Simulation summary

bare Cu(111), reaction HfCp(NMe2)3 → C11H22HfN3* + H* (by C-H scission; HfCp(NMe2)3 = (cyclopentadienyl)tris(dimethylamido)hafnium) at a full inhibitor layer of 1-octanethiol (bound by OctSH → C8H17S* + ½ H2; 6.1 per nm²), less one molecule per cell,, 1.48 nm² cell by optB88-vdW//r²SCAN+rVV10 (remark: not checked against measurements; a lower path may exist; a surface atom is drawn up, over an unknown barrier; from a constrained structure, not a true saddle) => transition-state energy (relative to the separated reactants) 4.71 eV, activation barrier (from the adsorbed state) 5.52 eV, shift of the transition-state energy by the inhibitor (inhibited less uninhibited surface, each at its best site) 5.24 eV
w-AlN, defect pair of Ga incorporated on the Al sublattice and O incorporated on the N sublattice, most favourable atomic arrangement for each defect charge by DFT (r2SCAN) (remark: not checked against measurements) => relaxation volume (charge +1, Fermi level at the valence band top) 1.4 Å³, relaxation volume (charge +1, Fermi level at the conduction band bottom) 8.1 Å³, slope of the formation energy with tensile biaxial strain in the (001) plane (charge +1, Fermi level at the valence band top) 77 meV/%, slope of the formation energy with tensile strain under uniaxial stress along [100] (charge +1, Fermi level at the valence band top, minimum over orientations) 26 meV/%, slope of the formation energy with tensile strain under uniaxial stress along [100] (charge +1, Fermi level at the valence band top, maximum over orientations) 31 meV/%
Si0.5Ge0.5(100)-(2×1), one H per dimer atom, with 4.9 H per nm² then replaced by Br, 1.23 nm² surface cell by r²SCAN+rVV10 (remark: one random arrangement of the alloy) => mean Bader charge (added Br bonded to 1 Si) -0.68 e, mean Br-Si bond length (added Br bonded to 1 Si) 2.226 Å
Nb-doped 2H-MoTe2 (P63/mmc, 12.5% of Mo sites substituted, 1.6×10²¹ cm⁻³), bulk layered structure, periodically repeated neutral impurities, r2SCAN+rVV10 lattice of the pure host, spin-orbit coupling not included by r²SCAN on r²SCAN+rVV10 geometries (remark: the same calculation in HSE06 missed its lab check; the band is ill-defined at some k-points; the sampled k-points may miss some valleys) => optical effective mass of the holes 1.57 m_e, unscreened plasma energy 1.19 eV
decomposition SiCl4* → SiCl3* + Cl* over MnP-structured RhSi (011), Si termination, axes b < a < c by RPBE//rev-vdW-DF2 (remark: not checked against measurements) => reaction energy (each species adsorbed separately) -0.91 eV
dissociation of adsorbed N2 into 2 adsorbed N atoms on Rh(111) at a F precoverage of 11.9 nm⁻², surface cell area 1.01 nm² by harmonic transition-state theory on rev-vdW-DF2 (remark: this method missed its lab check on clean surfaces' barriers; the layer rearranges into a higher form than its reference, and a lower one may exist) => log10 of the forward rate constant in s⁻¹ (200 °C) -36.3, log10 of the forward rate constant in s⁻¹ (300 °C) -27.9, log10 of the forward rate constant in s⁻¹ (400 °C) -22.0, log10 of the backward rate constant in s⁻¹ (300 °C, per site at unit coverages) -16.0, log10 of the reaction probability per collision from the gas (300 °C, if the layer doesn't block it) -39.5
Co(iPr-amd) adsorbed on Co/Si-terminated CoSi(100), iPr-amd: N,N'-diisopropylacetamidinate by rev-vdW-DF2 => shortest bond from adsorbate Co to surface Si 2.17 Å, shortest bond from adsorbate Co to surface Co 2.51 Å, shortest bond from adsorbate N to surface Co 1.98 Å, shortest bond from adsorbate N to surface Si 1.87 Å, longest C-C bond length within the adsorbate 1.53 Å, Co-N bond length within the adsorbate 2.08 Å
beta-Si3N4 (space group P63/m), Si on N's site, in its lowest form at each charge by hybrid DFT (HSE06) (remark: not checked against measurements) => lowest principal value of the elastic dipole (positive if it expands the crystal) (charge +1, Fermi level at the valence band top) 3.6 eV, middle principal value of the elastic dipole (positive if it expands the crystal) (charge +1, Fermi level at the valence band top) 34.1 eV, highest principal value of the elastic dipole (positive if it expands the crystal) (charge +1, Fermi level at the valence band top) 34.1 eV